compound, symmetry, functional, result
Cs2Rb5Au3O2, I4/mmm, DFT-r2SCAN, electron DOS mass mde 1.7 m_0; effective density of states at the conduction band edge at 300 K 5.8e+19 cm^-3; energy of the next conduction band above the lowest one 0.38 eV; effective mass of holes 1.7 m_0; valence-band density-of-states effective mass 6.4 m_0; effective density of states in the valence band at 300 K 4e+20 cm^-3
CsRbUO4, I4mm, DFT-r2SCAN, electron DOS mass mde 48 m_0; effective density of states at the conduction band edge at 300 K 8.5e+21 cm^-3; energy of the next conduction band above the lowest one 0.08 eV; effective mass of holes 2.4 m_0; valence-band density-of-states effective mass 2.4 m_0; effective density of states in the valence band at 300 K 9.4e+19 cm^-3
U(P2S6)2, "I41/a, No. 88", r2SCAN+rVV10, electron DOS mass mde 9.5 m_0; effective density of states at the conduction band edge at 300 K 7.3e+20 cm^-3; separation between the lowest conduction band and the next one of the same spin 0.00 eV; energy offset to the CBM of the other spin channel 0.83 eV; valence-band density-of-states effective mass 11 m_0; effective density of states in the valence band at 300 K 8.7e+20 cm^-3
CMTC, "I-4, No. 82", DFT-r2SCAN, electron DOS mass mde 1.9 m_0; effective density of states at the conduction band edge at 300 K 6.7e+19 cm^-3; energy of the next conduction band above the lowest one 1.92 eV; effective mass of holes 13 m_0; valence-band density-of-states effective mass 17 m_0; effective density of states in the valence band at 300 K 1.8e+21 cm^-3
Ca(HF)(AsF6)2, "P21/c, No. 14", DFT-r2SCAN, electron DOS mass mde 1.1 m_0; effective density of states at the conduction band edge at 300 K 2.8e+19 cm^-3; energy of the next conduction band above the lowest one 0.38 eV; valence-band density-of-states effective mass 27 m_0; effective density of states in the valence band at 300 K 3.5e+21 cm^-3; ΔE(VB1–VB2) 0.00 eV
Cs3Rb2KH6, C2/m, r2SCAN+rVV10, electron DOS mass mde 1.0 m_0; effective density of states at the conduction band edge at 300 K 2.7e+19 cm^-3; energy of the next conduction band above the lowest one 0.33 eV; effective mass of holes 0.95 m_0; valence-band density-of-states effective mass 1.2 m_0; effective density of states in the valence band at 300 K 3.5e+19 cm^-3
BaFeN2, Cmce, DFT-r2SCAN, electron DOS mass mde 4.4 m_0; effective density of states at the conduction band edge at 300 K 2.3e+20 cm^-3; separation between the lowest conduction band and the next one of the same spin 0.06 eV; effective mass of holes 2.5 m_0; valence-band density-of-states effective mass 6.6 m_0; effective density of states in the valence band at 300 K 4.2e+20 cm^-3
boron phosphide, "R-3m, No. 166", DFT-r2SCAN, electron DOS mass mde 1.7 m_0; effective density of states at the conduction band edge at 300 K 5.8e+19 cm^-3; energy of the next conduction band above the lowest one 0.29 eV; effective mass of holes 0.28 m_0; valence-band density-of-states effective mass 0.42 m_0; effective density of states in the valence band at 300 K 6.9e+18 cm^-3
K2NiCl2F2, C2/m, r2SCAN+U, electron DOS mass mde 8.6 m_0; effective density of states at the conduction band edge at 300 K 6.3e+20 cm^-3; separation between the lowest conduction band and the next one of the same spin 0.61 eV; energy offset to the CBM of the other spin channel 1.85 eV; effective mass of holes 5.4 m_0; valence-band density-of-states effective mass 5.2 m_0
Tutton salt Cs2Cu(SO4)2·6H2O, -, DFT-r2SCAN, electron DOS mass mde 15 m_0; effective density of states at the conduction band edge at 300 K 1.4e+21 cm^-3; separation between the lowest conduction band and the next one of the same spin 0.00 eV; energy offset to the CBM of the other spin channel 3.13 eV; valence-band density-of-states effective mass 14 m_0; effective density of states in the valence band at 300 K 1.3e+21 cm^-3
Li3Er2BiS6, "C2/m, No. 12", DFT-r2SCAN, electron DOS mass mde 1.1 m_0; effective density of states at the conduction band edge at 300 K 2.7e+19 cm^-3; energy of the next conduction band above the lowest one 0.27 eV; effective mass of holes 1.0 m_0; valence-band density-of-states effective mass 3.0 m_0; effective density of states in the valence band at 300 K 1.3e+20 cm^-3
SrCoOsO6, "P312, No. 149", r2SCAN+U, electron DOS mass mde 9.4 m_0; effective density of states at the conduction band edge at 300 K 7.2e+20 cm^-3; separation between the lowest conduction band and the next one of the same spin 0.01 eV; effective mass of holes 14 m_0; valence-band density-of-states effective mass 11 m_0; effective density of states in the valence band at 300 K 8.6e+20 cm^-3
TbY4N5, "I4/mmm, No. 139", DFT-r2SCAN, electron DOS mass mde 0.59 m_0; effective density of states at the conduction band edge at 300 K 1.1e+19 cm^-3; energy of the next conduction band above the lowest one 0.24 eV; effective mass of holes 0.51 m_0; valence-band density-of-states effective mass 1.2 m_0; effective density of states in the valence band at 300 K 3.2e+19 cm^-3
Sr2BiCoO6, "I4/m, No. 87", r2SCAN+U, electron DOS mass mde 0.53 m_0; effective density of states at the conduction band edge at 300 K 9.6e+18 cm^-3; separation between the lowest conduction band and the next one of the same spin 0.50 eV; effective mass of holes 0.98 m_0; valence-band density-of-states effective mass 2.3 m_0; effective density of states in the valence band at 300 K 8.7e+19 cm^-3
Ba4Bi2O, I4mm, r2SCAN+rVV10, electron DOS mass mde 0.28 m_0; effective density of states at the conduction band edge at 300 K 3.8e+18 cm^-3; energy of the next conduction band above the lowest one 0.28 eV; effective mass of holes 0.32 m_0; valence-band density-of-states effective mass 0.85 m_0; effective density of states in the valence band at 300 K 2e+19 cm^-3
Ba2CeThP4, "P2/m, No. 10", r2SCAN+rVV10, electron DOS mass mde 2.5 m_0; effective density of states at the conduction band edge at 300 K 9.7e+19 cm^-3; energy of the next conduction band above the lowest one 0.00 eV; effective mass of holes 0.84 m_0; valence-band density-of-states effective mass 1.5 m_0; effective density of states in the valence band at 300 K 4.5e+19 cm^-3
K3YNp2Te6, "C2/m, No. 12", r2SCAN+rVV10, electron DOS mass mde 1.4 m_0; effective density of states at the conduction band edge at 300 K 4.3e+19 cm^-3; separation between the lowest conduction band and the next one of the same spin 0.10 eV; effective mass of holes 2.5 m_0; valence-band density-of-states effective mass 1.9 m_0; effective density of states in the valence band at 300 K 6.7e+19 cm^-3
LiBaSb, "P63/mmc, No. 194", r2SCAN+rVV10, electron DOS mass mde 1.1 m_0; effective density of states at the conduction band edge at 300 K 3e+19 cm^-3; energy of the next conduction band above the lowest one 0.37 eV; effective mass of holes 0.43 m_0; valence-band density-of-states effective mass 0.60 m_0; effective density of states in the valence band at 300 K 1.2e+19 cm^-3
Na2RaP2, "I4/mmm, No. 139", r2SCAN+rVV10, electron DOS mass mde 0.72 m_0; effective density of states at the conduction band edge at 300 K 1.5e+19 cm^-3; energy of the next conduction band above the lowest one 0.33 eV; effective mass of holes 0.63 m_0; valence-band density-of-states effective mass 2.4 m_0; effective density of states in the valence band at 300 K 9e+19 cm^-3
Sn3BrF5, "P21/c, No. 14", DFT-r2SCAN, electron DOS mass mde 2.5 m_0; effective density of states at the conduction band edge at 300 K 1e+20 cm^-3; energy of the next conduction band above the lowest one 0.00 eV; effective mass of holes 2.2 m_0; valence-band density-of-states effective mass 5.5 m_0; effective density of states in the valence band at 300 K 3.3e+20 cm^-3
MoSBr, "F-43m, No. 216", DFT-r2SCAN, electron DOS mass mde 1.6 m_0; effective density of states at the conduction band edge at 300 K 4.9e+19 cm^-3; energy of the next conduction band above the lowest one 0.76 eV; effective mass of holes 14 m_0; valence-band density-of-states effective mass 29 m_0; effective density of states in the valence band at 300 K 3.9e+21 cm^-3
RbKMgH4, Cmcm, DFT-r2SCAN, electron DOS mass mde 0.98 m_0; effective density of states at the conduction band edge at 300 K 2.4e+19 cm^-3; energy of the next conduction band above the lowest one 0.00 eV; effective mass of holes 1.9 m_0; valence-band density-of-states effective mass 6.4 m_0; effective density of states in the valence band at 300 K 4.1e+20 cm^-3
Sr2ZnTeO6, "C2/m, No. 12", DFT-r2SCAN, electron DOS mass mde 0.36 m_0; effective density of states at the conduction band edge at 300 K 5.5e+18 cm^-3; energy of the next conduction band above the lowest one 3.98 eV; effective mass of holes 1.9 m_0; valence-band density-of-states effective mass 5.0 m_0; effective density of states in the valence band at 300 K 2.8e+20 cm^-3
Sc3MoN4, "P2/c, No. 13", DFT-r2SCAN, electron DOS mass mde 1.4 m_0; effective density of states at the conduction band edge at 300 K 4.2e+19 cm^-3; separation between the lowest conduction band and the next one of the same spin 0.26 eV; effective mass of holes 1.0 m_0; valence-band density-of-states effective mass 1.2 m_0; effective density of states in the valence band at 300 K 3.3e+19 cm^-3